Within DFT-PBEsol, Mo2Si (P-3m1) is found to have an E_f of -0.09 eV atom⁻¹.
full-Heusler Co2FeAl (ε_[111] = -0.75%, uniaxial) was studied in EAM (force field) (remark: without LO-TO splitting), where its maximum zone-center phonon frequency (no LO-TO splitting) equals 347 1/cm.
lanthanum ditelluride (P21/c) was studied in EV93, where its calculated VBM–CBM gap equals 0.00 eV.
Experimentally, GaN (P63mc) has a band gap of 3.39 eV (300 K). wurtzite gallium(III) nitride (P63mc) was studied in N12-SX, where its calculated VBM–CBM gap equals 3.45 eV.
Within DFT-r2SCAN, LiNbO2 (P63/mmc) is found to have a lattice thermal conductivity (κ_xx + κ_yy + κ_zz)/3 at 300 K of 25.06 W/(m·K), a phonon thermal conductivity κ_ph in the plane normal to c at 300 K of 34.55 W/(m·K) and an orientation-averaged phonon thermal conductivity at 300 K for isotopically pure material of 25.55 W/(m·K).
Mg2Zn4S2Te3Se (C2) was studied in HISS (remark: doubtful: it includes the strain energy of another functional's geometry), where its MgZn2SSe2–MgZn2STe2 mixing energy (Imm2 endmembers as reference) equals 0.046 meV atom⁻¹.
Within MS-B86bl, Cu2SiO4 (I-42d) (ε_biax = +1.6% in the (001) plane) (remark: doubtful: the run may have ended in a false, metastable or unconverged electronic or spin state) is found to have a magnetic moment per atom of 0.00 μB/atom.
Within DFT-HSE06, moncheite (platinum ditelluride) (ε_[11-20] = -0.5%, uniaxial) is found to have a near-Fermi-level density of states (DOS, window half-width ≈ 0.2 eV) of 0.312 states/eV per atom, a mean magnitude of the group velocity on the Fermi surface of 5.372 10⁵ m/s, an energy difference ΔE with respect to the unstrained lattice of 0.241 meV atom⁻¹ and a uniaxial stress σ (positive in tension) of -0.584 GPa.
YRu2GeSi (I4mm) ((001) biaxial strain, ε_∥ = +3%, ε_⊥ = 0) was studied in WC (remark: doubtful: the average over energy may be far from the value at the Fermi level itself, and can even change the other way), where its near-Fermi-level density of states (DOS, window half-width ≈ 0.2 eV) equals 0.473 states/eV per atom.
Within r2SCAN+D3(BJ)-ATM, MgAl2HfO6 (R3) is found to have an electron effective mass m* of 0.84 m₀.
SbAsTe3 (Cm) was studied in HSE06+D3(BJ), where its calculated VBM–CBM gap equals 0.36 eV.
SiH3Cl (Cmc21) (at 4 GPa) was studied in HSE06+D3, where its c-axis lattice parameter equals 7.723 Å, its ρ_calc equals 1.751 g/cc, its average distance from each atom to its closest neighbor equals 1.585 Å and its average distance from the Cl site to its 4 nearest neighbors equals 2.425 Å.
Within DFT-r2SCAN, BeHg2STe2 (P63mc) is found to have a ρ_calc of 6.943 g/cc, an average distance from each atom to its closest neighbor of 2.477 Å, a lattice constant a of 4.250 Å, a c-axis lattice parameter of 21.33 Å and an average distance from the Hg site to its 4 nearest neighbors of 2.724 Å.
Within MS-B86bl, GaAl3P3Sb (Cm) is found to have a mean atomic volume of 22.9 Å3/atom.
Within DFT-r2SCAN, stannite CuZn2InS4 (remark: without LO-TO splitting) is found to have a maximum zone-center phonon frequency (no LO-TO splitting) of 337 1/cm.
Within DFT-HSE06, CuAl2-type Ta2Ni (I4/mcm) (+1.5% biaxial strain in the (001) plane) (remark: without LO-TO splitting) is found to have a maximum zone-center phonon frequency (no LO-TO splitting) of 357 1/cm.